{"formula": "Ho5O5BrCl4", "sg": "#130", "xc": "r2SCAN+rVV10", "shear modulus μ [GPa]": 20, "Young's modulus of elasticity [GPa]": 50}
{"formula": "Cs2NiH6Kr", "sg": "#225", "case": "spin-restricted", "xc": "r2SCAN+rVV10", "shear modulus μ [GPa]": 11, "Young's modulus of elasticity [GPa]": 27}
{"formula": "YMgAu2", "sg": "#225", "xc": "DFT-r2SCAN", "shear modulus μ [GPa]": 18, "Young's modulus of elasticity [GPa]": 50}
{"formula": "B2 ScPt", "sg": "Pm-3m", "xc": "DFT-PBE", "shear modulus μ [GPa]": 41, "Young's modulus of elasticity [GPa]": 112}